At the r²SCAN level, a H interstitial defect (H_i) in Gd3Y2Pt2In [No. 121] shows a binding energy of a single interstitial H atom of 1.17 eV, an effective volume of one added hydrogen atom of -1.0 Å³ and a M_tot(host cell + one H atom) − M_tot(host cell) of 0.36 μ_B.
At the r²SCAN level, Rh3CuSn2 [No. 164] shows a mean atomic volume of 15.4 Å³/atom.
According to r2SCAN+rVV10, a (112)-oriented surface of KMgH2F [No. 123] has a γ_surf of 0.71 J m-2.
At the r²SCAN level, K2Na8Ba2O7 [No. 164] shows a net magnetization of 0.00 μB/atom.
At the optB86b-vdW level, CsAs4O6Br [No. 191] shows a mean atomic volume of 19.3 Å³/atom.
At the r²SCAN level, Pt5Ga [No. 189] shows a net magnetization of 0.00 μB/atom.
At the PET-MAD, on structures that it relaxed and DFT didn't level, a (110)-oriented surface of B2 TiOs (remark: on (110), nearest to Os and Ti) shows a dissociative adsorption energy of N2 with fragments on neighboring sites, relaxed and evaluated with a machine-learned potential of -1.76 eV.
According to r²SCAN, a (131)-oriented surface of post-perovskite sodium magnesium fluoride has a γ_surf of 0.72 J m-2.